{"compound": "monoclinic HfO2", "space_group": "P21/c", "system": "Si on Hf's site next to interstitial Cu, charge +3, C1 symmetry, local vibrational mode: the only one, mainly a stretch of O-Si", "method": "r2SCAN", "remark": "its lab check passed, but had no case like this; may lie within the host's longitudinal optical band", "isotope shift of the harmonic wavenumber (³⁰Si in place of ²⁸Si at the defect's Si) [cm-1]": -7.5, "isotope shift of the harmonic wavenumber (¹⁸O in place of ¹⁶O at an O 1.66 Å from the defect's Si) [cm-1]": -29.0}
{"compound": "interstitial N₂ molecule in InGaZnO₄ (amorphous, 270 K/ps cooling)", "system": "at a site beside a void where it rests at charge 0 as an N2 molecule, with N bonded to In at 2.49 Å, and N bonded to no metal, Fermi level at the conduction band minimum, against N2 gas", "method": "HSE06", "remark": "a learned potential made the glass; not checked against measurements; without dispersion; one site in one model", "formation energy (charge 0) [eV]": 1.17}
{"compound": "potassium adatom on a free-standing trigonal-prismatic (2H) WSe₂ monolayer", "method": "rev-vdW-DF2", "most stable charge with Fermi level in mid gap [e]": 1}
{"compound": "the gas-phase reaction Ta(NtBu)(NEtMe)3 + HF → Ta(NtBu)F(NEtMe)2 + HNEtMe", "method": "ωB97M(2)//PBE0-D3(BJ)", "remark": "not checked against measurements; the reactants first form a complex; the barrier from the reactants' complex may be much higher", "activation enthalpy at 298 K (one step, from separated reactants) [kJ/mol]": -34.2}
{"compound": "amorphous Ga-Zn oxide (Ga:Zn = 2:1)", "system": "O atom (bonded to 2 Ga and 1 Zn; 3.68 Å from the defect) at an O vacancy (charge +2; the missing O was bonded to 3 Ga; nearest metals Ga at 2.2 Å, Ga at 2.2 Å, Ga at 2.8 Å, Ga at 3.3 Å and Zn at 3.4 Å)", "method": "r2SCAN", "remark": "such values missed their lab check; a learned potential made the glass; includes a lasting rearrangement of the glass", "quadrupole coupling C_Q of ¹⁷O [MHz]": 5.51, "field-gradient asymmetry η": 0.37}
{"compound": "amorphous WO₃ with 4.1 × 10¹⁴ OH/cm² (model of W native oxide)", "system": "MoO2Cl2 adsorbed on a full inhibitor layer of ethanol (bound by EtOH + OH* → C2H5O* + H2O; 3.4 per nm²), 1.46 nm² cell", "method": "HSE06-D3(BJ)//r2SCAN+rVV10", "remark": "not checked against measurements; one patch of a glass that a learned potential made", "molecular adsorption energy (negative if bound) [eV]": -0.89}
{"compound": "monoclinic Ga₂O₃", "system": "C replacing O, on the 4i site with 3 Ga neighbours at a mean 1.87 Å", "method": "G0W0@r2SCAN + r2SCAN relaxation energies", "remark": "a charge may not be stable; the host's gap may be too narrow; not converged with the cell's size; not checked against measurements", "transition level above valence band (+3/+2) [eV]": 1.95, "transition level above valence band (+2/+1) [eV]": 2.40, "transition level above valence band (+1/0) [eV]": 2.03}
{"compound": "gaseous NiCl2(AsH3)", "system": "name: (arsine)dichloronickel", "method": "PBE0-D3(BJ)//ωB97X-D3(BJ)", "remark": "the singlet is spin-contaminated, so the true gap may differ much", "electronic energy of the singlet relative to the triplet [eV]": 0.38}
{"compound": "gaseous Mo(vinyl)F5", "system": "name: pentafluoro(vinyl)molybdenum", "method": "ωB97X-D3(BJ)", "Mo-C distance (center to ligand) [Å]": 2.098, "shortest Mo-F distance (center to ligand) [Å]": 1.835, "longest Mo-F distance (center to ligand) [Å]": 1.841, "smallest C-Mo-F angle [degrees]": 78, "largest C-Mo-F angle [degrees]": 130, "smallest F-Mo-F angle [degrees]": 80}
{"compound": "ferroelectric o-phase (Pca21) Hf₀.₅Zr₀.₅O₂ (111) layer between two grounded Ru (0001) contacts", "system": "6 cation planes thick, ordered alloy, hcp Ru strained to fit the film, abrupt single-domain model, polarization counted from cubic fluorite, with 1/2 O removed and 1/2 N added for each outermost cation at its top interface, polarized toward the top interface, planes counted from the interface that the polarization points away from", "method": "r2SCAN+rVV10", "remark": "not checked against measurements", "out-of-plane polar cation-anion offset in cation plane 1 [Å]": 0.14, "out-of-plane polar cation-anion offset in cation plane 2 [Å]": 0.17, "out-of-plane polar cation-anion offset in cation plane 3 [Å]": 0.16, "out-of-plane polar cation-anion offset in cation plane 4 [Å]": 0.16, "out-of-plane polar cation-anion offset in cation plane 5 [Å]": 0.16}
{"compound": "Cl₂ on fluorinated wurtzite ZnO(101̄0) with 11.9 F/nm²", "system": "coverage 0.75 per nm², intact", "method": "ωB97M-V//r2SCAN+rVV10", "remark": "not checked against measurements; the surface is metastable, as it has a lower form", "adsorption energy (negative if bound) [eV]": -0.35}
{"compound": "amorphous TiO2 with 4.1 OH per nm²", "system": "reaction [C4H9S]* + Ru(EtCp)2 → EtCp* + [C4H9S]Ru(EtCp) (Ru(EtCp)2 = bis(ethylcyclopentadienyl)ruthenium) at a full inhibitor layer of butanethiol (bound by BuSH + OH* → C4H9S* + H2O; 2.7 per nm²), less one molecule per cell,, 1.46 nm² cell", "method": "r2SCAN+rVV10", "remark": "not checked against measurements; a higher saddle may lie on the way; from a constrained structure, not a true saddle; one patch of a glass that a learned potential made; the constraint may raise the top; the products lie above the transition state", "transition-state energy (relative to the separated reactants) [eV]": 1.23}
{"compound": "homogeneous gas reaction in which NbBr₅ and SiH₂Cl₂ swap ligands to yield NbBr₄Cl and SiH₂BrCl", "method": "ωB97X-D3(BJ)", "Nb-Br distance (reacting bond in the first reactant) [Å]": 2.45, "Nb-Br Mayer bond order (reacting bond in the first reactant)": 1.16, "Hirshfeld charge on the Nb in the first reactant [e]": 0.61, "Si-Cl distance (reacting bond in the second reactant) [Å]": 2.04, "Si-Cl Mayer bond order (reacting bond in the second reactant)": 1.18, "Hirshfeld charge on the Si in the second reactant [e]": 0.35}
{"compound": "4H-SiC", "system": "Ni at an interstitial site, net spin 1 μB at charge +1 and 0 μB at charge 0", "method": "DD-r2SCAN", "remark": "such values missed their lab check", "vertical emission energy if radiative (electron capture at charge +1) [eV]": 2.23, "vertical photoionization energy (electron release from charge 0) [eV]": 3.06, "vertical emission energy if radiative (hole capture at charge 0) [eV]": 0.44, "vertical photoionization energy (hole release from charge +1) [eV]": 1.27}
{"compound": "non-crystalline SiO₂ with 4.1 surface OH groups per square nanometer", "system": "reaction O-H* + MoO2Cl2 → O-MoO2Cl* + HCl at a full inhibitor layer of butanoic acid (bound by nPrCOOH + OH* → C4H7O2* + H2O; 3.4 per nm²), less one molecule per cell,, 1.45 nm² cell, gas at 10 Pa", "method": "transition-state theory on HSE06-D3(BJ)//r2SCAN+rVV10", "remark": "not checked against measurements; one patch of a glass that a learned potential made; the slab has a lower form; with estimated vibrations", "log10 of the net rate per site in s⁻¹, ignoring competing reactions (250 °C)": 2.1, "log10 of the net rate per site in s⁻¹, ignoring competing reactions (400 °C)": 1.4, "log10 of the net rate per site in s⁻¹, ignoring competing reactions (550 °C)": 1.0}
{"compound": "NH₃ on the Ru/Si-terminated CsCl-type RuSi(110) surface", "method": "rev-vdW-DF2", "remark": "this method missed its lab check on binding energies", "harmonic free energy of adsorption at 10 Pa (200 °C) [eV]": 0.14, "harmonic free energy of adsorption at 10 Pa (300 °C) [eV]": 0.36, "harmonic free energy of adsorption at 10 Pa (400 °C) [eV]": 0.57}